Computed values

DFT-r2SCAN run on Cd2HgO3 (R-3m) (remark: without LO-TO splitting) finished: highest zone-center phonon = 659 cm-1